Relaxed structures from a DFT study of the As vacancy at the Ga core of the Frank partial of vacancy type in GaAs (F-43m)

They can include metastable forms and reference structures, such as a clean host or a free molecule. Learned potentials proposed many of the starting structures, and made any amorphous part.

The defect in the dipole's cell (As307Ga308, net moment 1 μB), relaxed in r2SCAN:
615
Lattice="21.3215 -21.2769 -1.8854 20.0624 21.2769 1.9412 0 0 16.0337" pbc="T T T"
As 23.967 -11.868 0.049
Ga 26.287 -11.027 0.028
As 26.297 -8.566 0.034
Ga 28.544 -7.586 0.01
As 33.068 -7.452 0.032
Ga 7.866 -6.647 0.038
Ga 35.274 -6.265 0.05
As 28.525 -5.169 0.028
Ga 24.056 -4.473 0.045
As 7.917 -4.177 0.028
Ga 30.562 -3.824 0.041
As 35.283 -3.742 0.048
Ga 10.282 -3.625 -0.035
Ga 3.354 -2.957 0.027
As 24.219 -2.015 0.045
Ga 29.577 -1.609 0.001
Ga 26.497 -1.022 0.032
As 3.497 -0.472 0.04
As 37.712 -0.361 0.046
As 19.1 -18.346 0.085
Ga 21.487 -17.58 0.089
As 21.577 -15.116 0.069
Ga 23.935 -14.333 0.058
Ga 16.926 -14.11 0.066
As 16.992 -11.645 0.065
Ga 19.341 -10.944 0.06
Ga 12.421 -10.428 0.065
As 19.387 -8.49 0.06
As 12.442 -7.969 0.083
Ga 21.713 -7.728 0.052
Ga 14.809 -7.405 0.055
As 21.747 -5.273 0.054
As 14.85 -4.971 0.058
Ga 17.195 -4.335 0.065
Ga 37.639 -2.856 0.053
As 17.255 -1.915 0.089
Ga 19.57 -1.176 0.069
Ga 12.708 -0.602 0.094
Ga 14.961 2.113 0.217
As 12.606 1.73 0.87
Ga 9.467 7.572 1.786
As 7.355 6.187 1.937
As 14.088 7.652 1.924
As 9.529 10.032 1.876
As 16.304 11.023 1.949
Ga 11.682 11.336 1.912
Ga 27.454 -14.285 2.033
As 27.47 -11.781 2.039
Ga 29.682 -10.614 2.014
As 29.759 -8.149 2.032
Ga 25.151 -7.752 2.038
As 8.96 -7.579 2.047
Ga 31.891 -6.773 2.038
As 25.161 -5.296 2.046
Ga 27.415 -4.358 2.031
As 31.889 -4.263 2.042
As 4.507 -3.836 2.028
Ga 6.897 -3.169 2.03
Ga 34.062 -2.94 2.047
Ga 23.023 -1.238 2.04
As 7.175 -0.655 2.021
As 34.072 -0.323 2.039
Ga 4.813 0.317 2.019
Ga 38.95 0.451 2.049
Ga 31.877 0.962 2.001
As 23.006 1.188 2.045
Ga 25.323 1.937 2.015
As 4.966 2.819 2.008
As 32.135 3.436 1.987
Ga 7.373 3.608 2.016
Ga 34.517 4.011 2.003
As 25.23 4.35 2.007
As 18.533 4.521 2.043
Ga 20.817 5.307 2.02
As 34.628 6.492 2.002
As 27.722 7.414 1.98
As 20.834 7.745 1.991
Ga 30.125 7.823 1.978
Ga 23.143 8.491 1.994
Ga 16.332 8.582 1.962
As 30.117 10.289 1.985
As 23.18 10.93 1.978
Ga 25.521 11.6 1.974
Ga 18.608 11.866 1.962
As 25.562 14.048 1.971
As 18.635 14.321 1.953
Ga 20.974 15.105 1.963
As 21.045 17.564 1.956
As 22.677 -18.407 2.098
Ga 17.926 -17.497 2.086
As 25.113 -15.145 2.064
As 18.049 -15.017 2.071
Ga 20.412 -14.278 2.071
As 20.473 -11.813 2.063
As 13.543 -11.347 2.064
Ga 22.81 -11.039 2.053
Ga 15.895 -10.723 2.069
As 22.842 -8.578 2.052
As 15.924 -8.272 2.07
Ga 18.271 -7.623 2.065
Ga 11.31 -6.975 2.058
As 18.305 -5.185 2.069
As 11.328 -4.489 2.066
Ga 20.62 -4.448 2.057
Ga 13.737 -4.122 2.064
As 20.712 -2.012 2.057
As 27.749 -1.924 2.052
As 13.713 -1.726 2.074
Ga 16.091 -1.081 2.08
As 16.262 1.311 2.094
Ga 18.528 2.091 2.065
Ga 13.991 5.258 2.127
Ga 27.461 5.072 2.313
As 11.567 4.744 2.536
As 12.75 1.495 3.387
As 10.844 6.883 3.661
Ga 12.892 8.278 3.905
As 12.887 10.711 3.923
As 15.147 14.246 3.943
As 17.504 17.595 3.947
As 19.969 20.875 3.946
Ga 26.27 -11.033 4.043
As 26.28 -8.571 4.045
As 12.451 -7.943 4.041
Ga 28.511 -7.57 4.027
As 33.072 -7.465 4.04
As 28.502 -5.171 4.039
As 35.283 -3.742 4.05
Ga 3.356 -2.962 4.026
Ga 29.544 -1.697 3.994
As 3.503 -0.477 3.999
Ga 1.162 0.396 3.994
As 30.543 0.488 4.029
Ga 35.358 0.504 4.033
Ga 15.047 2.107 4.03
As 8.554 2.612 4.044
As 35.605 3.035 4.017
Ga 3.745 3.653 3.993
As 28.774 4.07 4.03
As 21.897 4.453 4.037
Ga 31.172 4.465 4.004
Ga 17.428 5.345 4.045
As 31.207 6.923 4.01
Ga 33.572 7.469 4.013
As 24.257 7.633 4
As 17.433 7.777 3.987
Ga 26.59 8.293 4.003
Ga 19.726 8.588 3.998
As 26.639 10.72 3.978
As 19.744 11.035 3.974
Ga 29.02 11.235 3.989
Ga 15.128 11.769 3.952
Ga 22.068 11.801 3.981
As 22.118 14.256 3.97
Ga 24.472 14.968 3.976
Ga 17.465 15.127 3.955
Ga 19.871 18.398 3.955
As 19.102 -18.346 4.094
Ga 21.488 -17.584 4.102
As 21.573 -15.119 4.079
Ga 23.929 -14.339 4.071
Ga 16.939 -14.111 4.077
As 23.956 -11.873 4.06
As 16.998 -11.645 4.071
Ga 19.344 -10.951 4.07
Ga 12.439 -10.398 4.054
As 19.381 -8.501 4.068
Ga 21.703 -7.753 4.06
Ga 14.816 -7.374 4.081
Ga 7.862 -6.642 4.053
Ga 35.275 -6.267 4.057
As 21.716 -5.308 4.062
As 14.845 -4.937 4.091
Ga 24.016 -4.539 4.053
Ga 17.197 -4.326 4.074
As 7.904 -4.168 4.059
Ga 30.562 -3.869 4.052
Ga 37.639 -2.854 4.062
As 24.103 -2.106 4.059
As 17.259 -1.907 4.064
Ga 19.575 -1.167 4.053
Ga 26.367 -1.232 4.054
Ga 12.713 -0.792 4.134
As 37.71 -0.359 4.052
Ga 8.249 0.109 4.147
As 26.381 1.151 4.059
As 19.574 1.264 4.092
Ga 21.875 2.017 4.054
As 15.168 4.501 4.087
Ga 24.19 5.21 4.065
Ga 10.273 -3.647 4.173
Ga 11.029 3.089 4.251
As 10.357 -1.228 4.814
Ga 28.605 1.775 4.801
Ga 9.552 7.332 5.785
As 9.593 9.882 5.832
As 7.342 6.15 5.899
As 13.989 7.521 5.939
Ga 11.682 11.315 5.924
Ga 27.486 -14.307 6.046
As 27.482 -11.799 6.035
Ga 29.71 -10.661 5.957
As 29.769 -8.182 6.004
Ga 31.892 -6.782 6.04
As 4.472 -3.853 6.04
As 34.127 -0.345 6.047
Ga 4.667 0.337 6.028
Ga 31.933 0.86 6.033
As 4.949 2.821 5.997
As 32.153 3.403 6.018
Ga 7.373 3.601 6.016
Ga 34.527 4.012 6.023
As 25.336 4.342 6.024
Ga 27.663 5.061 6.007
Ga 20.8 5.295 6.048
As 34.645 6.502 6.02
As 27.711 7.457 6.001
As 20.85 7.736 5.998
Ga 30.11 7.88 6.008
Ga 16.244 8.513 5.981
Ga 23.157 8.489 6.008
As 30.133 10.332 6.001
As 23.184 10.928 5.987
As 16.279 10.976 5.962
Ga 25.526 11.592 5.993
Ga 18.587 11.843 5.974
As 25.562 14.042 5.984
As 18.626 14.305 5.962
Ga 20.968 15.097 5.97
As 21.044 17.559 5.96
As 22.687 -18.406 6.111
Ga 17.932 -17.494 6.096
As 25.129 -15.146 6.073
As 18.054 -15.014 6.086
Ga 20.413 -14.278 6.083
As 20.473 -11.814 6.075
As 13.536 -11.32 6.073
Ga 22.807 -11.041 6.066
Ga 15.897 -10.733 6.075
As 22.839 -8.582 6.065
As 15.925 -8.288 6.074
Ga 25.147 -7.757 6.053
As 8.976 -7.576 6.056
Ga 18.269 -7.629 6.074
Ga 11.362 -7.095 6.073
As 25.154 -5.307 6.057
As 18.295 -5.194 6.077
As 11.416 -4.668 6.081
Ga 20.608 -4.46 6.067
Ga 27.411 -4.372 6.05
As 31.894 -4.272 6.052
Ga 13.752 -4.015 6.099
Ga 6.84 -3.172 6.062
Ga 34.074 -2.956 6.055
As 20.664 -2.025 6.071
As 27.747 -1.945 6.052
As 13.864 -1.571 6.141
Ga 22.974 -1.259 6.062
Ga 16.215 -1.036 6.087
As 6.926 -0.641 6.083
Ga 38.958 0.449 6.057
As 22.945 1.169 6.063
As 16.068 1.366 6.136
Ga 25.222 1.911 6.061
Ga 18.402 2.106 6.085
As 18.504 4.533 6.071
Ga 13.896 5.072 6.074
As 12.107 3.43 6.387
As 10.388 -1.192 7.342
Ga 28.616 1.819 7.274
As 10.698 6.864 7.842
Ga 12.825 8.201 7.935
As 12.869 10.662 7.934
Ga 26.283 -11.036 8.046
Ga 28.536 -7.608 8.027
As 33.068 -7.458 8.05
As 28.513 -5.2 8.044
As 7.919 -4.177 8.047
Ga 10.283 -3.624 7.984
Ga 3.354 -2.957 8.044
Ga 26.368 -1.224 8.042
Ga 8.337 0.205 7.962
Ga 1.16 0.398 8.033
As 30.537 0.498 8.038
As 8.583 2.822 8.044
As 35.615 3.038 8.03
Ga 3.765 3.654 8.002
As 28.74 4.125 7.975
As 21.921 4.451 8.04
Ga 31.131 4.48 8.001
Ga 24.222 5.195 8.016
As 31.209 6.938 8.012
Ga 33.57 7.49 8.018
As 24.266 7.625 8.009
As 17.442 7.776 7.982
Ga 26.603 8.285 8.024
Ga 19.734 8.584 7.993
As 26.638 10.713 8.002
As 19.746 11.031 7.979
Ga 29.013 11.246 8.005
Ga 15.106 11.754 7.956
Ga 22.069 11.796 7.989
As 15.141 14.24 7.951
As 22.11 14.249 7.978
Ga 24.462 14.954 7.987
Ga 17.461 15.126 7.962
As 17.506 17.597 7.955
Ga 19.878 18.402 7.963
As 19.994 20.879 7.954
As 19.1 -18.346 8.104
Ga 21.487 -17.581 8.107
As 21.574 -15.117 8.088
Ga 23.932 -14.336 8.076
Ga 16.939 -14.106 8.09
As 23.963 -11.873 8.067
As 16.997 -11.64 8.084
Ga 19.342 -10.95 8.08
Ga 12.431 -10.406 8.091
As 26.289 -8.578 8.052
As 19.379 -8.5 8.079
As 12.449 -7.952 8.103
Ga 21.7 -7.753 8.07
Ga 14.817 -7.393 8.074
Ga 7.868 -6.648 8.059
Ga 35.273 -6.265 8.068
As 21.712 -5.308 8.072
As 14.853 -4.962 8.077
Ga 24.012 -4.539 8.061
Ga 17.198 -4.33 8.085
Ga 30.559 -3.877 8.054
As 35.283 -3.739 8.067
Ga 37.639 -2.854 8.071
As 24.104 -2.105 8.062
As 17.253 -1.911 8.108
Ga 29.542 -1.697 8.058
Ga 19.567 -1.173 8.091
Ga 12.712 -0.601 8.112
As 3.497 -0.472 8.057
As 37.708 -0.359 8.064
Ga 35.355 0.507 8.061
As 26.406 1.159 8.055
As 19.58 1.258 8.064
Ga 21.878 2.017 8.074
As 15.109 4.516 8.118
Ga 17.383 5.346 8.081
Ga 14.966 2.111 8.238
Ga 10.726 4.358 8.159
As 12.61 1.73 8.889
Ga 9.466 7.572 9.803
As 14.087 7.653 9.94
As 9.527 10.031 9.893
Ga 11.682 11.332 9.929
Ga 29.681 -10.616 10.033
Ga 27.412 -4.376 10.048
As 4.507 -3.837 10.046
Ga 6.897 -3.17 10.048
As 27.73 -1.945 10.048
As 7.175 -0.654 10.038
Ga 4.814 0.317 10.036
As 4.966 2.82 10.025
As 32.154 3.473 10.02
Ga 7.373 3.609 10.033
Ga 34.539 4.023 10.031
As 25.307 4.369 10.032
Ga 27.644 4.962 9.982
Ga 20.819 5.303 10.042
As 7.353 6.187 9.954
As 34.646 6.512 10.025
As 27.722 7.383 10.005
As 20.841 7.742 10.008
Ga 30.106 7.864 10.024
Ga 23.154 8.486 10.008
Ga 16.331 8.582 9.978
As 30.125 10.32 10.01
As 23.185 10.927 9.995
As 16.303 11.023 9.966
Ga 25.53 11.592 10.009
Ga 18.608 11.866 9.979
As 25.565 14.043 9.994
As 18.636 14.321 9.97
Ga 20.975 15.105 9.98
As 21.045 17.564 9.973
As 22.676 -18.407 10.116
Ga 17.925 -17.497 10.106
As 25.112 -15.146 10.083
As 18.048 -15.017 10.097
Ga 20.411 -14.28 10.094
Ga 27.453 -14.286 10.051
As 20.471 -11.816 10.085
As 27.468 -11.783 10.058
As 13.544 -11.341 10.084
Ga 22.808 -11.044 10.074
Ga 15.895 -10.72 10.088
As 22.839 -8.585 10.072
As 15.923 -8.27 10.09
As 29.757 -8.153 10.051
Ga 25.148 -7.761 10.059
As 8.958 -7.581 10.07
Ga 18.27 -7.624 10.084
Ga 11.308 -6.977 10.081
Ga 31.893 -6.782 10.058
As 25.154 -5.31 10.062
As 18.3 -5.187 10.09
As 11.328 -4.491 10.086
Ga 20.614 -4.452 10.08
As 31.892 -4.275 10.058
Ga 13.737 -4.122 10.085
Ga 34.056 -2.938 10.063
As 20.699 -2.015 10.084
As 13.714 -1.726 10.095
Ga 23.005 -1.242 10.073
Ga 16.093 -1.081 10.103
As 34.058 -0.311 10.057
Ga 38.948 0.451 10.066
Ga 31.862 0.993 10.058
As 23.019 1.185 10.079
As 16.267 1.311 10.117
Ga 25.334 1.962 10.092
Ga 18.536 2.089 10.091
As 18.534 4.52 10.061
Ga 13.991 5.259 10.144
As 11.567 4.744 10.553
As 12.749 1.494 11.405
As 10.843 6.883 11.678
Ga 12.892 8.278 11.922
As 12.886 10.711 11.941
Ga 28.512 -7.566 12.048
Ga 3.355 -2.961 12.042
As 3.502 -0.476 12.015
Ga 1.162 0.396 12.01
Ga 15.045 2.108 12.048
As 35.605 3.036 12.043
Ga 3.745 3.653 12.011
As 28.737 4.182 11.99
Ga 31.13 4.478 12.032
Ga 24.213 5.206 12.041
As 31.207 6.937 12.034
Ga 33.567 7.476 12.03
As 24.265 7.629 12.011
As 17.433 7.777 12.002
Ga 26.616 8.234 12.025
Ga 19.727 8.587 12.01
As 26.642 10.68 12.007
As 19.745 11.035 11.989
Ga 29.012 11.232 12.017
Ga 15.127 11.769 11.968
Ga 22.07 11.8 11.995
As 15.147 14.247 11.96
As 22.119 14.255 11.986
Ga 24.474 14.967 11.995
Ga 17.464 15.128 11.971
As 17.503 17.596 11.964
Ga 19.871 18.399 11.972
As 19.968 20.876 11.963
As 19.101 -18.347 12.113
Ga 21.488 -17.584 12.12
As 21.574 -15.12 12.099
Ga 23.93 -14.339 12.09
Ga 16.923 -14.116 12.101
As 23.957 -11.873 12.081
As 16.989 -11.652 12.09
Ga 19.337 -10.954 12.09
Ga 26.271 -11.031 12.063
Ga 12.419 -10.424 12.078
As 26.281 -8.57 12.067
As 19.378 -8.503 12.087
As 12.442 -7.963 12.061
Ga 21.702 -7.751 12.078
As 33.072 -7.464 12.062
Ga 14.806 -7.387 12.102
Ga 7.859 -6.643 12.072
Ga 35.274 -6.265 12.073
As 21.72 -5.304 12.081
As 28.503 -5.166 12.061
As 14.841 -4.947 12.112
Ga 24.022 -4.53 12.068
Ga 17.193 -4.332 12.097
As 7.903 -4.169 12.077
Ga 30.56 -3.859 12.055
As 35.281 -3.739 12.066
Ga 37.638 -2.854 12.078
As 24.123 -2.094 12.076
As 17.259 -1.912 12.089
Ga 29.54 -1.683 12.059
Ga 19.575 -1.169 12.083
Ga 26.386 -1.196 12.066
As 37.707 -0.358 12.068
As 30.528 0.507 12.076
Ga 35.353 0.506 12.052
As 26.443 1.185 12.128
As 19.586 1.262 12.12
Ga 21.891 2.018 12.086
As 8.553 2.613 12.061
As 15.168 4.502 12.104
As 21.911 4.452 12.051
Ga 17.428 5.345 12.062
Ga 10.271 -3.649 12.191
Ga 12.712 -0.792 12.152
Ga 8.249 0.109 12.164
Ga 11.029 3.089 12.268
As 10.355 -1.229 12.831
Ga 28.667 1.932 12.839
Ga 9.552 7.332 13.803
As 7.343 6.15 13.917
As 9.593 9.883 13.851
Ga 11.682 11.315 13.944
Ga 29.712 -10.657 13.976
As 29.771 -8.176 14.024
Ga 4.666 0.338 14.045
As 4.95 2.821 14.014
As 32.132 3.401 14.031
Ga 7.373 3.601 14.033
Ga 34.503 4.008 14.045
As 25.327 4.356 14.026
As 34.625 6.489 14.038
As 27.698 7.336 14.042
As 13.989 7.522 13.955
As 20.847 7.735 14.011
Ga 30.072 7.835 14.045
Ga 16.244 8.514 13.996
Ga 23.154 8.489 14.007
As 30.116 10.296 14.021
As 23.184 10.927 14.001
As 16.279 10.976 13.977
Ga 25.531 11.582 14.002
Ga 18.587 11.843 13.989
As 25.562 14.035 14.002
As 18.626 14.305 13.978
Ga 20.967 15.097 13.985
As 21.043 17.559 13.977
As 22.688 -18.406 14.128
Ga 17.924 -17.498 14.112
As 25.131 -15.146 14.091
As 18.05 -15.017 14.102
Ga 20.41 -14.278 14.1
Ga 27.488 -14.306 14.064
As 20.472 -11.813 14.093
As 27.485 -11.797 14.054
As 13.479 -11.41 14.089
Ga 22.807 -11.036 14.085
Ga 15.849 -10.782 14.092
As 22.842 -8.576 14.082
As 15.902 -8.325 14.091
Ga 25.149 -7.746 14.073
As 8.972 -7.586 14.073
Ga 18.251 -7.647 14.091
Ga 11.357 -7.103 14.09
Ga 31.889 -6.77 14.058
As 25.161 -5.291 14.074
As 18.293 -5.207 14.096
As 11.412 -4.674 14.098
Ga 20.609 -4.462 14.088
Ga 27.415 -4.354 14.07
As 31.886 -4.256 14.067
Ga 13.748 -4.02 14.116
As 4.47 -3.852 14.055
Ga 6.838 -3.171 14.078
Ga 34.072 -2.953 14.072
As 20.685 -2.026 14.094
As 27.766 -1.923 14.057
Ga 23.003 -1.252 14.091
Ga 16.211 -1.038 14.106
As 6.925 -0.64 14.099
As 34.122 -0.346 14.066
Ga 38.957 0.448 14.073
Ga 31.938 0.879 14.063
As 22.985 1.172 14.093
Ga 25.262 1.941 14.124
Ga 18.396 2.106 14.099
As 18.505 4.533 14.086
Ga 27.715 4.887 14.118
Ga 13.896 5.073 14.09
Ga 20.803 5.293 14.053
As 13.861 -1.575 14.159
As 16.063 1.365 14.152
As 12.106 3.431 14.404
Ga 28.845 2.531 15.303
As 10.386 -1.193 15.358
As 10.699 6.865 15.859
Ga 8.336 0.205 15.978
Ga 1.159 0.397 16.049
As 30.473 0.624 16.037
As 35.607 3.031 16.043
Ga 3.765 3.653 16.02
Ga 30.775 4.17 16.022
Ga 24.206 5.217 15.991
As 31.069 6.722 16.019
Ga 33.455 7.367 16.034
As 24.247 7.637 16.025
As 17.441 7.777 15.997
Ga 12.826 8.201 15.953
Ga 26.587 8.266 15.993
Ga 19.733 8.585 16.005
As 12.871 10.662 15.952
As 26.636 10.698 16.016
As 19.744 11.032 15.995
Ga 29.01 11.233 16.016
Ga 15.107 11.755 15.972
Ga 22.067 11.795 16.001
As 15.141 14.24 15.967
As 22.109 14.248 15.994
Ga 24.459 14.956 15.998
Ga 17.461 15.125 15.978
As 17.505 17.596 15.97
Ga 19.877 18.401 15.979
As 19.993 20.879 15.97
Ga 35.358 0.499 16.074
As 19.574 1.256 16.074
As 26.634 1.399 16.077
Ga 21.87 2.015 16.076
As 8.584 2.822 16.061
As 15.109 4.517 16.134
As 21.914 4.451 16.054
Ga 17.384 5.347 16.095
Ga 10.726 4.359 16.176
